Calculations on Rb2(AsF6)Br (C2/m) with DFT-HSE06 yield a calculated band gap of 4.37 eV. With r2SCAN + spin-orbit coupling, we obtain for Ba3Sr5Ti8O24 (P4/mmm) a spin splitting ΔEVB of 0.00 meV, a valence-band spin-splitting strength αv of 0.00 eV Å, a conduction-electron spin splitting of 0.00 meV and a CB spin-splitting coefficient α of 0.00 eV Å. With DFT-r2SCAN, we obtain for Sr3LaRhO6 (R-3c) a ⟨V_Bader⟩(Sr) of 16.4 Å^3, a ⟨V_Bader⟩(La) of 18.9 Å^3, a ⟨V_Bader⟩(Rh) of 11.6 Å^3 and a ⟨V_Bader⟩(O) of 13.9 Å^3. Calculations on Ce2PuO4Te (P4/mmm) with r2SCAN+U yield a calculated band gap of 0.00 eV. Calculations on Fe11Ga13O32 (P-1) with r2SCAN+U yield a hole effective mass at 7° from [1−10] of 4.6 m_e and a hole effective mass at 6° from [110] of 28 m_e. Calculations on ordered MnAs0.5P0.5 (Pmma) with DFT-r2SCAN yield a Mn 3d orbital occupancy per atom of 5.6, a band center ε_3d − EF of occupied Mn states of -3.40 eV, an As 4s orbital occupancy per atom of 1.7, a band center ε_4s − EF of occupied As states of -11.75 eV, an As 4p orbital occupancy per atom of 3.9 and a band center ε_4p − EF of occupied As states of -3.92 eV. Calculations on LuOsB4 (Pbam) with DFT-r2SCAN yield an average interband ε₂ between 800 and 2500 nm of 21. With r2SCAN+rVV10, we obtain for Pt2GeO6 (C2/m) a nearest-neighbour Ge–O distance of 1.90 Å and a nearest-neighbour Pt–O distance of 2.01 Å. Calculations on BaPt(BO3)2 (R-3) with r2SCAN shifted to the HSE06 gap yield a refractive index n (λ → ∞) of 1.97, a high-frequency dielectric constant ε∞ of 3.90, a real refractive index (589 nm) of 2.03, a Δn (long-wavelength limit) of 0.175, a refractive-index anisotropy at 589 nm of 0.208 and a constringence of 22. Calculations on NaBiSn2Br8 (P2/m) with DFT-HSE06 yield a calculated smallest valence-to-conduction band separation at the same k-point of 2.76 eV, a calculated band-gap energy (incl. SOC) of 1.73 eV and a calculated SOC-corrected minimum direct gap of 1.99 eV. Calculations on RbBrO4 (Pnma) with DFT-r2SCAN yield an average Rb Bader charge of 0.92 e, an average Br Bader charge of 2.81 e and an average O Bader charge of -0.93 e. With r2SCAN+rVV10, we obtain for Ca(H2SO4)2(HSO4)2 (P-1) an E(VB) − E(VB−1) of 0.04 eV. Calculations on the 155Gd Mössbauer resonance in Cs3GdP2S8 (P2_1) with r2SCAN+rVV10 yield a Gd Mössbauer isomer shift with respect to a source in SmPd3 of 0.60 mm/s, an electric quadrupole interaction parameter eQV_zz for gadolinium of -4.08 mm/s, a Gd-site Vzz of -9.27 ×10²¹ V/m² and a Gd quadrupolar asymmetry parameter ηQ of 0.21. With r2SCAN+rVV10, we obtain for the 121Sb Mössbauer spectrum of Sr8Sb5I (I-4) an average isomer shift relative to InSb of 1.47 mm/s. With DFT-r2SCAN, we obtain for La2Co2Si (C2/c) a C46 of 7.6 GPa. Calculations on SrYPt4 (F-43m) with DFT-r2SCAN yield a calculated band gap of 0.00 eV. With r2SCAN + spin-orbit coupling, we obtain for Rb4La3YS8 (R-3m) a spin splitting ΔEVB of 0.00 meV, a valence-band spin-splitting strength αv of 0.00 eV Å, a conduction-electron spin splitting of 0.00 meV and a CB spin-splitting coefficient α of 0.00 eV Å. With DFT-r2SCAN, we obtain for Ba2MgPtAu (P4/nmm) a ⟨V_Bader⟩(Ba) of 30.6 Å^3, a ⟨V_Bader⟩(Mg) of 8.2 Å^3, a ⟨V_Bader⟩(Pt) of 41.0 Å^3 and a ⟨V_Bader⟩(Au) of 48.8 Å^3. With DFT-r2SCAN, we obtain for MnFeGa (I4mm) an average Mn Bader charge of 0.33 e, an average Fe Bader charge of -0.07 e and an average Ga Bader charge of -0.25 e. With r2SCAN+U, we obtain for LaCrSnO6 (P-31c) a net magnetization of 0.097 T. Calculations on C12H12O3S (P-1) with r2SCAN+rVV10 yield a V/N of 9.6 Å³/atom. With DFT-r2SCAN, we obtain for Ni7Si2Sb (I4/mmm) an imaginary dielectric function ε2 (interband only) at 3 eV of 8.7 and an imaginary dielectric function ε2 (interband only) at 5 eV of 8.0. With DFT-r2SCAN, we obtain for Sr3InRhO6 (R-3c) a V/N of 13.9 Å³/atom. Calculations on C11H11BF2O3S (P-1) with DFT-HSE06 yield a calculated band gap of 3.00 eV.